Calculations on La3MgCu3 (space group Cmcm) with DFT-r2SCAN yield a density of 6.20 g/cm³, an energy above competing phases of 36 meV/atom, a cohesive energy of 3.73 eV/atom and a states at Fermi level of 0.77 per eV per atom.